When the MnFeGaBi(100) surface in Pmn2₁ (6.2 Å thick layer) is calculated with PBE (remark: doubtful: it includes the strain energy of another functional's geometry), the surface energy is 0.95 J/m².